BiSb<sub>5</sub>Se<sub>4</sub>S<sub>2</sub>Te<sub>3</sub> [P1, #1]
functional: HSE06+D3
alloy formation enthalpy from the P-1 parent compounds Bi<sub>6</sub>Se<sub>4</sub>S<sub>2</sub>Te<sub>3</sub> and Sb<sub>6</sub>Se<sub>4</sub>S<sub>2</sub>Te<sub>3</sub>: -0.102 meV/atom

Bi<sub>4</sub>Sb<sub>2</sub>Se<sub>4</sub>S<sub>2</sub>Te<sub>3</sub> [P-1, #2]
functional: HSE06+D3
alloy formation enthalpy from the P-1 parent compounds Bi<sub>6</sub>Se<sub>4</sub>S<sub>2</sub>Te<sub>3</sub> and Sb<sub>6</sub>Se<sub>4</sub>S<sub>2</sub>Te<sub>3</sub>: -3.339 meV/atom